formula, space group, case, method, remark, result
amorphous Ga-Zn oxide (Ga:Zn = 5:1), -, "Zn atom (bonded to 5 O at 1.99 to 2.38 Å), defect-free, quenched sample 2", DFT-r2SCAN, "such values missed their lab check; a learned potential made the glass; the sign means little, as η is near 1", zinc-67 quadrupolar coupling C_Q 11.1 MHz; quadrupolar asymmetry 0.98
CoSi2, Fm-3m, "free-standing 0.71 nm thick (100) film, 5 atomic layers, both faces Si-terminated, with 7.1 N atoms/nm² adsorbed in an ordered layer on the top face", DFT-r2SCAN, -, DOS at EF per conductor atom 0.309 states/(eV atom)
"scandium-doped Hf0.5Zr0.5O2 in the polar Pca2_1 phase, Sc on 6.25% of cation sites with compensating V_O on 1.56% of O sites", -, "(001) thin film under -2% biaxial strain, one quasirandom Hf15Zr15Sc2O63 supercell", DFT (LDA), not checked against measurements, "εr^S (static, mean) 21.6; through-thickness static dielectric constant at fixed strain 23.8; direction-averaged optical permittivity 5.29; static relative permittivity εr along the long axis a at constant strain 18.7; low-frequency dielectric constant along [010], clamped cell 22.4; εcc(0) at fixed strain, c being the polar axis 23.8"
a-InGaZnO (In:Ga:Zn = 2:1:1), -, "O atom (bonded to 3 In at 2.03 to 2.16 Å), quenched structure 4, no defects", HSE06 on r2SCAN geometries, such values missed their lab check; a learned potential made the glass, C_Q (e²qQ/h) of ¹⁷O 5.87 MHz
"substrate-free HfO2 film 8 cation layers thick, cut parallel to the (112) plane of the tetragonal P42/nmc crystal", -, "orientation referred to a 3.6 Å × 3.6 Å × 5.2 Å cell, in-plane strain εxx = εyy = +3%, uncovered faces", r2SCAN+rVV10, "not checked against measurements; the film left that phase as it relaxed, and what it became depends on the search", "mean cation–anion bond length in cation layer 1 (numbered from the surface, average of the two faces) 1.978 Å; mean cation–anion bond length in cation layer 2 (numbered from the surface, average of the two faces) 2.062 Å; mean cation–anion bond length in cation layer 3 (numbered from the surface, average of the two faces) 2.074 Å; mean cation–anion bond length in cation layer 4 (numbered from the surface, average of the two faces) 2.076 Å"
titanium disilicide, "Fddd, #70", "B bound to the Si vacancy, 3 Si and 3 Ti around the boron atom", DFT-r2SCAN, -, B Bader charge -1.79 e; QTAIM atomic basin volume of B 14.9 Å3
wurtzite GaN co-doped with Mg on 4.17% of cation sites and O on 4.17% of anion sites, -, "σ = 0, monodomain, single SQS configuration, Ga46Mg2N46O2", r2SCAN+rVV10, -, "clamped-ion piezoelectric stress constant e33 -0.83 C/m2; piezoelectric tensor component e33, internal-displacement contribution 1.67 C/m2; clamped-ion elastic constant C33 451 GPa"
"Cu/ZrN(100) (single adatom, bare surface)", -, -, r2SCAN+rVV10, this method missed its lab check on barriers; the program warned about an electronic state, adatom migration barrier for hopping in the most favorable direction 0.032 eV
m-zirconia, -, "C on the O site (C_O), lowest-energy configuration for each charge state", DFT-HSE06, not checked against measurements, "relaxation volume in charge state +3 with the Fermi level at the valence band maximum 0.1 Å3; relaxation volume ΔV_rel of the +3 charge state, Fermi energy at the conduction band edge -1.7 Å3"
Magnéli phase Ti5O9, -, -, RPBE//rev-vdW-DF2, open d shells are described poorly without a U; only collinear orders in a small cell were searched, total magnetization per formula unit 1.01 Bohr magnetons; max. atomic moment 0.32 Bohr magnetons
the reaction AlH(CH3)2Br* → AlH(CH3)Br* + CH3* on Al-terminated γ-TiAl(110), -, -, harmonic transition-state theory on optB88-vdW//rev-vdW-DF2, the same calculation in rev-vdW-DF2 missed its lab check on barriers; further bonds break past the saddle, "lg(k_rev/s⁻¹) at 300 °C, site-normalised, unit coverages 8.4"
gaseous Mo(MeCp)(CO)(NO), -, name: carbonyl(methylcyclopentadienyl)(nitrosyl)molybdenum, ωB97X-D3(BJ), -, ZPVE 3.534 eV
Zn impurity at the hcp-Ru Σ13(31-40)[0001] STGB, -, solute coverage of one atom per 0.83 nm², DFT-r2SCAN, only its sign was checked against measurements; the host has moments that may be an artifact, "Rice-Wang ΔW_sep per solute, most favorable free-surface site on either side of the fracture (< 0 embrittling) -1.18 eV; change in work of separation per area, solute in the most favourable surface site on either side of the fracture -0.23 J/m2"
(321) twin boundary in θ-CuAl2, -, -, r2SCAN + Landauer transport, this method missed its lab check on pure metals' clean boundaries; may include another fault beside the boundary, AR 1.16 fΩ m²; average electron reflection coefficient 52.0 %; Landauer conductance per unit area 0.4482 ×10¹⁵ S/m²
"silicon (100) surface (2×1) whose dimers each carry one hydrogen atom and one OH group, with all the groups on the same side of the row", -, "surface O atom (bonded to Si, and to Hf of the adsorbate; 0.2 Å above the adsorbate-free surface's top heavy atom) beside reacted Hf(NEtMe)4 (turned into C12H33HfN4 (with H from the slab, on O)), coverage 0.42 × 10¹⁴ cm⁻²", PBEsol ΔSCF on r2SCAN+rVV10 geometries, "its lab check passed, but had no case like this; other products may be lower", "O 1s BE (vs. E_vac of the adsorbate-free surface, one-point calibration to experiment) 534.75 eV"
a-Al2O3 on a-SiO2, -, O atom (bonded to 3 Al at 1.78 to 1.89 Å; 5.5 Å into the amorphous Al2O3 from the interface) in a stack, HSE06 ΔSCF, atoms' shifts narrowly missed their lab check; one small model of the interface, O 1s XPS peak shift towards higher binding energy from the average position inside the amorphous Al2O3 0.50 eV
amorphous InGaZnO4 (cooled at 270 K/ps), -, "O atom (bonded to 1 In and 2 Ga; 3.84 Å from the defect) at an O vacancy (charge 0; the missing O was bonded to 2 In and 1 Ga; nearest metals Ga at 1.6 Å, In at 1.7 Å, In at 2.5 Å, In at 3.5 Å and In at 3.5 Å)", DFT-r2SCAN, such values missed their lab check; a learned potential made the glass, C_Q (e²qQ/h) of ¹⁷O 4.56 MHz; quadrupolar asymmetry 0.64
decomposition of adsorbed Si(CH₃)₂ to adsorbed SiCH₃ and adsorbed CH₃ on the Ir(111) surface, -, -, rev-vdW-DF2, this method missed its lab check, "ETS − EIS, with the adsorbed reactant as initial state 0.21 eV"
"hydroxylated wurtzite ZnO(0001), with 5.6 bridging OH per nm²", -, "band of the antisymmetric Si-C stretch of CH3 bonded to Si (mixed with the rock of CH3 bonded to Si; one mode per cell) at the reacting site after the step O-H* + SiMe3(NMe2) → O-SiMe3* + HNMe2, 1.1 nm² cell", DFT-PBEsol, the slab has an unscreened polarization field; the product may have lower forms, ⟨d⟩ of the stretching bonds 1.883 Å
the aqueous cleavage of the Si-Si bond of SiH2(OH)-SiH(SiH3)2 (a cluster model of silicon) by F⁻, -, "3 further explicit waters, etchant at 1 mol/L, associative path", r2SCAN-D4/SMD//B3LYP-D4, this method missed its lab check, "ΔG of the reactant complex vs. separated reactants (25 °C) 14.9 kJ mol⁻¹; activation free energy from the separated reactants to the first transition state (Si–F bond formation) at 25 °C 34.9 kJ mol⁻¹; ΔG of the first intermediate (adduct) vs. separated reactants at 25 °C 30.0 kJ mol⁻¹; Gibbs free energy of the second intermediate (bond cleaved, new group on the central atom) relative to the separated reactants at 25 °C 17.3 kJ mol⁻¹; free energy of the H-transfer transition state TS3 relative to the isolated reactants at 25 °C 18.4 kJ mol⁻¹; product-complex free energy at 25 °C, referenced to the free reactants -56.2 kJ mol⁻¹"
a-InGaZnO (In:Ga:Zn = 3:1:2), -, "O atom (bonded to 1 In and 2 Ga at 1.82 to 2.17 Å), quenched structure 5, no defects", HSE06 on r2SCAN geometries, such values missed their lab check; a learned potential made the glass, C_Q (e²qQ/h) of ¹⁷O 5.46 MHz
an isolated pair of neutral Na and Cl atoms, -, "lowest electronic state found, classical scattering by the repulsive part of the potential, by centre-of-mass energy", scalar-relativistic LDA, not checked against measurements, transport cross section at 100 eV 2.54 Å²; transport cross section at 300 eV 1.38 Å²; transport cross section at 1000 eV 0.643 Å²; transport cross section at 3000 eV 0.256 Å²
MgO, Fm-3m, "Ca on Mg's site, neutral, 1e20 defects/cm³", HSE06 (partly with r2SCAN force constants) + T-matrix and Boltzmann transport, the same calculation in r2SCAN missed its lab check, kL (T = 200 K) 76.2 W/(m·K); kL (T = 400 K) 35.8 W/(m·K); kL (T = 600 K) 22.8 W/(m·K)
an isolated pair of neutral Ta and Tl atoms, -, "lowest electronic state found, relative to the separate atoms", scalar-relativistic PBE0, "not checked against measurements; lacks spin-orbit coupling, which matters here", interatomic potential at 2 Å 4.541 eV; interatomic potential at 2.2 Å 0.974 eV; interatomic potential at 2.4 Å -0.725 eV; interatomic potential at 2.6 Å -1.471 eV
diamond-cubic germanium, -, "substitutional Cu (Cu_Ge), N_defect = 1e20 cm^-3, charge state -3, free-carrier scattering omitted", r2SCAN + T-matrix and Boltzmann transport, this method missed its lab check on dopants that give free carriers; sensitive to a small gap between the defect's levels, lattice thermal conductivity κL at 300 K for a boundary mean free path of 20 nm 6.97 W/(m·K); lattice thermal conductivity κL at 300 K for a boundary mean free path of 100 nm 13.7 W/(m·K); lattice thermal conductivity κL at 300 K for a boundary mean free path of 1000 nm 23.4 W/(m·K)
the reaction Ta(NH2)I4* → Ta(NH2)I3* + I* on N-terminated ε-TaN(10-11), -, -, r2SCAN+rVV10//rev-vdW-DF2, this method puts whole depositions too far uphill, ΔE_rxn (species adsorbed separately) -1.36 eV
the gas-phase dissociative ionization e⁻ + AlCl3(NH3) → AlCl2(NH3)⁺ + Cl + 2 e⁻, -, -, r2SCAN-D4//ωB97X-D3(BJ), not checked against measurements, thermochemical threshold at 0 K 11.48 eV
"SiH3I* dissociation to SiH3* + I* on Si-terminated RhSi(011), a MnP-type structure indexed with b < a < c", -, -, r2SCAN+rVV10//rev-vdW-DF2, the same calculation in rev-vdW-DF2 missed its lab check; no saddle was found on the path, "maximum energy along the proposed reaction path, relative to the gas-phase reactant -0.57 eV"
TiPt8, I4/mmm, r2SCAN structure, r2SCAN with spin–orbit coupling + Boltzmann transport with a constant mean free path, the same calculation in r2SCAN missed its lab check; the mean Hall coefficient's sign depends on the scattering that is assumed, 1/(e·abs(mean RH)) at 295 K 46.5 ×10²² cm⁻³; Hall mobility at 295 K normalized to a 1 nm mean free path 0.150 cm² V⁻¹ s⁻¹
cubic scandium nitride, -, -, r2SCAN+rVV10//rev-vdW-DF2, "not checked against measurements; counts from a magnetic state of an element, which rev-vdW-DF2 finds nonmagnetic", enthalpy of formation at 298 K from solid Sc and N2 gas at 1 bar (harmonic approximation) -2.263 eV atom⁻¹
decomposition of surface-bound MoOF4 to surface-bound MoF4 and oxygen adatom on Mo(321), -, -, optB88-vdW//rev-vdW-DF2, "the same calculation in rev-vdW-DF2 missed its lab check; it probably has a faster way to split; no saddle, as the path falls straight to the products", "energy of the highest point on the proposed path relative to the adsorbed reactant 0.13 eV; maximum energy along the proposed reaction path, relative to the gas-phase reactant -4.32 eV"
a-InGaZnO (In:Ga:Zn = 10:1:1), -, "O atom (bonded to 2 In, 1 Ga and 1 Zn; 3.35 Å from the defect) at interstitial H (charge -1; as a hydroxyl; nearest metals In at 2.5 Å, In at 2.8 Å, In at 2.8 Å, Ga at 2.8 Å and Zn at 2.9 Å)", DFT-r2SCAN, "such values missed their lab check; a learned potential made the glass; it may ionize in a larger cell; metals trap two of the electrons, and in HSE06 such forms are almost never as stable as charge +1; includes a lasting rearrangement of the glass", C_Q (e²qQ/h) of ¹⁷O 1.99 MHz; quadrupolar asymmetry 0.44